Calculated properties

Compound	Symmetry	Case	Method	D(E) averaged from about 0.2 eV below to about 0.2 eV above EF [states/eV per atom]
BiTi₂	I4/mmm	(100) facet, 8.1 Å thick	LDA	1.599